With GFN1-xTB (tight binding), we obtain for GeSi₅ in No. 119 (biaxial ε∥ = -1.5%, (001) plane) a lowest Γ-point phonon frequency excluding acoustic modes (imaginary reported as negative) of 93.46 cm^-1.